r2SCAN run on LaNdRhIrO6 (#4) (remark: 4f moments left out) finished: magnetization M = 0.00 μB/atom
r2SCANh run on InPa3N6 (#36) finished: magnetization M = 0.00 μB/atom
r2SCAN+rVV10 run on SnGeSeS (#160) finished: magnetization M = 0.00 μB/atom
r2SCAN run on TiP-type HfP (P63/mmc) finished: magnetization M = 0.00 μB/atom
r2SCAN+U run on ZrTiO4 (#141) finished: magnetization M = 0.00 μB/atom
HSE06 run on Cu2ZnSnSe2S2 (#42) finished: magnetization M = 0.00 μB/atom
PBEsol run on BiS (#225) finished: magnetization M = 0.00 μB/atom
r2SCAN+rVV10 run on KCuSiTe3 (#198) finished: magnetization M = 0.00 μB/atom
r2SCAN run on Ta2ReAu3 (#129) finished: magnetization M = 0.00 μB/atom
r2SCAN run on HoBO3 (#167) (remark: 4f moments left out) finished: magnetization M = 0.00 μB/atom
r2SCAN+rVV10 run on CdP2 (#36) finished: magnetization M = 0.00 μB/atom
r2SCAN run on Mg3MoAs2S2 (P63/mmc) finished: magnetization M = 0.00 μB/atom
r2SCAN+rVV10 run on MgSb2I2 (#164) finished: magnetization M = 0.00 μB/atom
r2SCAN run on ErMg2S3 (#164) (remark: 4f moments left out) finished: magnetization M = 0.00 μB/atom
HSE06 run on B4AsP3 (#215) finished: magnetization M = 0.00 μB/atom
r2SCAN run on W6Fe6C (Fd-3m) finished: magnetization M = 1.08 μB/atom
r2SCAN+rVV10 run on RuAsP3 (Pc) finished: magnetization M = 0.00 μB/atom
revTPSS run on Zr6ReOs2 (#139) finished: magnetization M = 0.00 μB/atom
r2SCAN+U run on W2O3(PO4)2 (#166) finished: magnetization M = 0.00 μB/atom
r2SCAN run on Ag2HgGeS4 (#121) finished: magnetization M = 0.00 μB/atom
r2SCAN run on KY2S3 (#164) finished: magnetization M = 0.00 μB/atom
r2SCAN run on LaThRu2As2O2 (#99) finished: magnetization M = 0.00 μB/atom
r2SCAN run on WSb2O6 (P-1) finished: magnetization M = 0.00 μB/atom
r2SCAN run on MgNi4As2 (#136) finished: magnetization M = 0.00 μB/atom